Simulation summary

formula & case & method & remark & result \\
\hline
Cu at the Σ3 (111)[1$\bar{1}$0] symmetric tilt grain boundary in bcc Mo & solute coverage 1.45 atoms/nm² & RPBE & the same calculation in r2SCAN missed its lab check & energy change on moving the solute from its most stable bulk Mo site to the most stable segregation site (negative if bound) -0.88 eV \\
acetic acid molecule adsorbed on the bare (110) surface of RuAl & associative (non-dissociative) adsorption at 1.00 nm⁻² & vdW-DF2 & - & shortest interfacial C-Ru bond, adsorbate C to substrate Ru 2.16 Å \\